First-principles data

| Crystal | Space group | System | experiment | Functional | Result |
|---|---|---|---|---|---|
| In4SbTe3 | I4/mmm | - | - | r²SCAN | compression modulus 49 GPa |
| BrMg2O4V | Pbcm | - | - | r²SCAN | volume 16 Å3/atom |
| (10-13)-oriented C14 Laves phase Cu3Mg2Si surface | - | - | - | r²SCAN | specific surface energy 1.4 J/m^2 |
| Fe-Pd compound Fe3Pd8 | Cmmm | (041) face | - | r²SCAN | specific surface energy 1.9 J/m^2 |
| Fe-Mo-Al compound Fe2MoAl | Fm-3m | (110) face | - | RPBE | RPBE molecular adsorption energy of H2O -0.29 eV |
| magnesium cadmium selenide (MgCd4Se5) | I-4 | - | - | HSE06 | magnetic moment per atom 0.0 μ_B/atom |
| LiYI4 | P2/c | - | - | r²SCAN | volume 40 Å3/atom |
| L11 CuNi | - | - | Cu0.5Ni0.5 (alloy, Fm-3m): Young's modulus 200 GPa (film, homogeneous annealed foil, (111) texture, in-plane, microtensile test) | r²SCAN | G-modulus 81 GPa; tensile modulus 213 GPa |